Simulation summary

Q: What does rev-vdW-DF2 give for the C(CH2CH3)CH2CH2CH2CHCH ring adsorbed on Ru(10-15) (remark: this method missed its lab check)?
A: The formation energy (reference species: CH4(g), H2(g)) is 4.19 eV.